Simulation summary

- atomic O adsorbed on Ir(111) precovered with 1.2 (MeCp) per nm², 1.61 nm² cell: rev-vdW-DF2 (remark: this method missed its lab check on clean surfaces) formation energy relative to H2O(g) and H2(g) 0.43 eV
- the gas-phase reaction SbEt3 + HF → SbEt2F + C2H6: CCSD(T)//PBE0-D3(BJ) (remark: not checked against measurements; the barrier from the reactants' complex may be much higher) one-step enthalpic barrier at 298 K, measured from the isolated reactants 141.4 kJ mol⁻¹
- amorphous indium-zinc oxide (1:5 In:Zn), O atom (bonded to 4 Zn; 1.91 Å from the defect) at an O vacancy (charge +2; the missing O was bonded to 4 Zn; nearest metals Zn at 1.7 Å, Zn at 2.1 Å, Zn at 2.9 Å, Zn at 2.9 Å and Zn at 3.0 Å): r2SCAN (remark: not checked against measurements; a learned potential made the glass; without the cell's charged background, about 0.2 eV higher per unit of positive charge; with the core hole its sign may differ) initial-state O 1s core-level binding energy shift relative to the O average in the defect-free film -0.14 eV, O 1s binding energy shift in the initial-state approximation, relative to the same atom without the defect 0.12 eV
- bare (10-10) surface of GaN, ordered monolayer of the thiol C8H18S (R-SH → RS* + H*, R = octyl, H* on a surface anion), 2.43 molecules per nm², 2 per cell: rev-vdW-DF2 (remark: not checked against measurements) per-molecule reaction energy ΔEr (from the uncoated surface and gaseous reactant, ΔEr < 0 favorable) -3.24 eV, SAM formation energy per area vs the unfunctionalized surface and gas-phase precursor (favorable when negative) -7.9 eV/nm²
- Co in P63/mmc, (11-26) surface, unreconstructed, vicinal to (0001): PBEsol (remark: not checked against measurements) surface energy γ 3.05 J/m² [expt.: Co (phase not stated): mean surface energy 2.282 J/m² (high temperature, printed temperature unit doubtful)]
- amorphous WO3 slab with a surface OH density of 4.1 per nm², modeling the native oxide on tungsten, reaction O-H* + MoO2Br2 → O-MoOBr2(OH)*, 1.46 nm² cell: rev-vdW-DF2//r²SCAN+rVV10 (remark: not checked against measurements; includes a surface proton's move; one patch of a glass that a learned potential made) reaction energy with the products still adsorbed and the surface annealed, referenced to the separated reactants -0.45 eV
- the reaction CH2* → CH* + H* on N-terminated ε-TaN(10-11): RPBE//rev-vdW-DF2 (remark: not checked against measurements) reaction energy with each species adsorbed separately -0.71 eV
- an O vacancy near the interface of amorphous HfO2 on amorphous InGaZnO4, 0.1 Å into the amorphous InGaZnO4 from interface 2, total charge +1, reaction: H in the O vacancy → the vacancy + H on a nearby anion: r2SCAN (remark: one path at one site in one model; an end point may not be fully relaxed; the products have a lower arrangement; only H's modes are counted; not checked against measurements) ZPE correction to the forward barrier (H) -0.050 eV, ZPE correction to the forward barrier (D) -0.035 eV, ΔZPE of the reverse barrier with hydrogen -0.182 eV, ΔZPE of the reverse barrier with deuterium -0.129 eV, zero-point energy correction to the reaction energy, with hydrogen 0.133 eV, ΔZPE of reaction for D 0.094 eV
- I in place of one Ru atom in the top plane of the Ru(10-10) surface, I relaxes off the site: rev-vdW-DF2 (remark: this method missed its lab check on pure metals; metastable, as the impurity lies lower away from the site) E_sub (I from HI(g) − ½H2(g), Ru to Ru(s)) -1.35 eV, segregation energy ΔE_seg referenced to a like site 4.6 Å beneath the surface (negative values favour this site) -4.99 eV
- Mo_3/graphene, lowest flat-lying form: r²SCAN+rVV10 shortest Mo-Mo internuclear distance in the cluster 2.23 Å, shortest distance to a surface C atom 2.23 Å, sum of the Bader charges of the cluster atoms 1.09 e, μ_spin(cluster), Hirshfeld 1.1 Bohr magnetons, cluster adhesion energy referenced to the unrelaxed gas-phase cluster in its supported shape (positive means bound) 2.02 eV
- amorphous In-Ga-Zn oxide (In:Ga:Zn = 5:1:3), O atom (bonded to 1 Ga and 2 Zn; 1.67 Å from the defect) at interstitial H (charge -1; as a hydroxyl; nearest metals Ga at 2.4 Å, Ga at 2.5 Å, In at 2.6 Å, Zn at 3.0 Å and In at 3.1 Å): LAK on r²SCAN geometries (remark: such values missed their lab check; a learned potential made the glass; it may ionize in a larger cell; metals trap two of the electrons, and in HSE06 such forms are almost never as stable as charge +1; includes a lasting rearrangement of the glass) C_Q(¹⁷O) -2.79 MHz
- thallium-doped germanium (Fd-3m) with a substitutional dopant concentration of 6.8×10²⁰ cm⁻³ (1.56 at.%), periodic array of neutral dopants, at the undoped r2SCAN lattice, no spin-orbit coupling, conduction band edge taken at L: HSE06 on r²SCAN geometries (remark: not checked against measurements) depth of the Fermi level below the VBM 0.306 eV, conduction band minimum relative to the Fermi level 0.910 eV
- tetragonal (P42/nmc) Hf0.5Zr0.5O2 with Al on 6.25% of the cation sites and compensating vacancies on 1.56% of the O sites, clamped to the polar phase's (111) plane at +3% biaxial strain, in its own lowest orientation, one quasi-random Hf15Zr15Al2O63 cell: PBEsol (remark: not checked against measurements; the tetragonal cell is distorted, and is tetragonal only on average) shortest lattice parameter of the pseudocubic cell 5.085 Å, middle pseudocubic lattice parameter 5.096 Å, maximum pseudocubic lattice parameter 5.219 Å
- substitutional C at the Si site 2.1 Å below the Ru/Si-terminated CsCl-type RuSi(110) surface, C relaxes off the site: r²SCAN+rVV10 on rescaled rev-vdW-DF2 geometries (remark: the same calculation in rev-vdW-DF2 missed its lab check on pure metals) substitution energy E_subst with CH4 gas minus 2 H2 as the C source and solid Si as the Si sink 4.42 eV, segregation energy ΔE_seg referenced to a like site 4.2 Å beneath the surface (negative values favour this site) 0.07 eV
- Zn2SnO4 in P4_122, substitutional Er on the Zn site, on the 4c site with 4 O neighbours at a mean 1.99 Å: r2SCAN Q_Bader(Er), q = +1 2.18 e
- the gas-phase dissociation AlHEt → AlEt + H: B2GP-PLYP-D3(BJ)//ωB97X-D3(BJ) (remark: not checked against measurements) bond cleavage energy at 0 K 1.98 eV
- a 2-atom Al cluster on Si(100)-(2×1), with one H on each dimer atom, lowest form found, including any reaction with the surface: PBEsol (remark: the same calculation in r2SCAN+rVV10 missed its lab check; it reacts with the surface, and a lower structure may well be missing) island binding energy per atom with respect to well-separated adatoms (> 0 if bound) 0.46 eV, formation energy per metal atom (reference: bulk metal) 1.58 eV, mean adsorption energy per atom relative to free atoms (positive = exothermic) 2.23 eV
- β-Si3N4, Si-on-N antisite defect complexed with a N-site vacancy, charge -3, spin 1/2, on the N site with 3 Si at a mean 1.74 Å and the N site with 3 Si at a mean 1.74 Å, about C1 symmetry, nucleus: Si with 2 N at 1.79 to 1.83 Å and 2 Si at 2.18 to 2.34 Å, 2.34 Å from the atom with the most spin: HSE06 (remark: the isotropic part lacks core polarization) smallest-magnitude principal value of the ²⁹Si hyperfine tensor -72.2 MHz, ²⁹Si hyperfine parameter A2 (principal values ordered by magnitude) -77.2 MHz, ²⁹Si HF tensor principal value Aii (largest in magnitude) -113 MHz
- amorphous oxide with a metal composition of In:Ga:Zn = 2:2:1, O atom (bonded to 2 In, 1 Ga and 1 Zn at 1.94 to 2.23 Å), defect-free, quenched sample 2: r²SCAN with semicore states (remark: such values missed their lab check; a learned potential made the glass) C_Q(¹⁷O) -1.78 MHz
- clean α-Al2O3(0001) surface, ordered monolayer of the amine C4H11N (R-NH2 → RNH2*, R = butyl), 5.11 molecules per nm², 1 per cell: r²SCAN+rVV10 on rev-vdW-DF2 geometries (remark: this kind of calculation missed its lab check; such changes were mostly too negative) ΔWF upon coating (vacuum-level offset, band bending not included) -3.73 eV
- polar o-phase (Pca21) ZrO2 (111) film with 4 layers of metal ions and vacuum on both sides, polar axis c, bare: LDA on r²SCAN+rVV10 geometries (remark: not checked against measurements) relative energy of the parent bulk polymorph, referenced to bulk monoclinic P21/c 40.1 meV per cation, vacuum-level shift on going from the negatively to the positively polarised face -0.98 eV
- gaseous MoCl3(NH2), name: amidotrichloromolybdenum: binary-encounter-Bethe (BEB) theory on Hartree-Fock orbitals with an ωB97M-V threshold (remark: not checked against measurements; Hartree-Fock's electronic state may differ from DFT's) σ_ion (total, electron impact, 70 eV) 15.5 Å², σ_ion (total, electron impact, 100 eV) 15.1 Å², σ_ion (total, electron impact, 200 eV) 12.0 Å², σ_ion (total, electron impact, 500 eV) 7.02 Å², σ_ion (total, electron impact, 1000 eV) 4.25 Å²
- RhAl in Pm-3m, antisite mixing between the sublattices, long-range order parameter 0.51, where 1 is ordered and 0 random: PBEsol (remark: the lattice partly rebuilt itself on relaxing; a cell changed shape, which a film might not allow; not fully relaxed) calculated density 7.78 g/cc, relative volume difference from the pristine crystal with the same number of sites (uncertain by 0.5 percentage points or more) 5.7 %
- gallium-doped tetragonal ZrO2 (space group P42/nmc) with Ga on 6.25% of its cation sites and compensating vacancies on 1.56% of its O sites, clamped to the polar phase's (001) plane at +1% biaxial strain, in its own lowest orientation, one quasi-random Zr30Ga2O63 cell: PBEsol (remark: not checked against measurements; the tetragonal cell is distorted, and is tetragonal only on average) mean high-frequency relative permittivity 5.17